Crystal, Symmetry, Case, Theory, Remark, Substitution energy E_sub [eV]
1T-TiSe2, "P-3m1, #164", "point defect Zr_Ti, 1 in every 9 substituted", r2SCAN+D3(BJ), -, -0.60
rhombohedral Sn4S7Se, "R3m, #160", "point defect As_S (site 2 of 3), 1 in every 14 substituted", TPSS, doubtful: it includes the strain energy of another functional's geometry, 1.88
monoclinic MoSSe, "Cm, #8", "point defect P_S (site 4 of 4), 1 in every 8 substituted", PBE+D3(BJ), -, 1.59
cubic Si4GeC3, "P-43m, #215", "point defect Sb_C, 1 in every 12 substituted", DFT-PBE, doubtful, 1.40
stannite-type Cu2ZnSnS4, -, "point defect Sb_Sn, 1 in every 4 substituted", DFT-PBEsol, -, 1.21
tetragonal MoGeSi, "I4mm, #107", "point defect Sn_Ge, 1 in every 9 substituted", DFT-PBE, -, 1.02
rhombohedral HfTi4N5, "R-3m, #166", "point defect Zr_Hf, 1 in every 4 substituted", DFT-r2SCAN, -, 0.03
monoclinic Ga2Al3As4Sb, "Cm, #8", "point defect Cd_Ga (site 1 of 2), 1 in every 6 substituted", revPBE, doubtful: it includes the strain energy of another functional's geometry, 0.83
β-NaS, -, "point defect P_S, 1 in every 16 substituted", MACE-MPA-0 (machine-learned potential), -, 1.29
trigonal GaAs, "P-3m1, #164", "point defect Zn_Ga, 1 in every 18 substituted", DFT-r2SCAN, doubtful: it includes the strain energy of another functional's geometry, 0.23
WMoAl10, P312, "Zn substituting for Al (site 2 of 5), 1 in 30", PW91, doubtful: it includes the strain energy of another functional's geometry, 0.57
trigonal RuIr3Ni2Si3, "P3m1, #156", "point defect Al_Ir (next to 3 Ni, 1 Ru and 6 Si), 1 in every 12 substituted", DFT-PBEsol, -, 0.63